When HfYF7 in P21, no. 4 (temperature: 300) is calculated with Boltzmann equation in r2SCAN, the mean width of the phonons, as a share of their frequency, at 300 K by the Boltzmann equation in r2SCAN is 9.6 %.
When RuZrSi in P-62m, no. 189 is calculated with r²SCAN, the width of the hyperbolic range of photon energy is 0.64 eV, the chroma C* is 1, the lightness L* is 78, the redness a* is 0.00, the yellowness b* is 1 and the least plasma energy over polarisations is 2.13 eV.